[r2SCAN shifted to the HSE06 gap] WLu₂O₆ (P2/c): refractive index extrapolated to infinite wavelength = 2.14, optical permittivity ε_opt = 4.59, real part of the complex refractive index at 589 nm = 2.19, optical anisotropy Δn in the long-wavelength limit = 0.092, 589 nm birefringence = 0.106, ν_d = 31
[r2SCAN+rVV10 shifted to the HSE06 gap] RbCsSiTe₃ (C2/m): refractive index extrapolated to infinite wavelength = 2.22, optical permittivity ε_opt = 4.92, real part of the complex refractive index at 589 nm = 2.41, optical anisotropy Δn in the long-wavelength limit = 0.158, 589 nm birefringence = 0.262, absorption threshold for vertical transitions at α = 1 μm⁻¹ = 2.17 eV
[r2SCAN+rVV10 shifted to the HSE06 gap] SiPF (R3m): refractive index extrapolated to infinite wavelength = 2.24, optical permittivity ε_opt = 5.03, real part of the complex refractive index at 589 nm = 2.35, optical anisotropy Δn in the long-wavelength limit = 0.572, 589 nm birefringence = 0.677, ν_d = 16
[r2SCAN+U shifted to the HSE06 gap] Mo₃P₄O₁₆ (P2₁/c): refractive index extrapolated to infinite wavelength = 1.91, optical permittivity ε_opt = 3.64, real part of the complex refractive index at 589 nm = 2.03, optical anisotropy Δn in the long-wavelength limit = 0.115, 589 nm birefringence = 0.235, absorption threshold for vertical transitions at α = 1 μm⁻¹ = 1.82 eV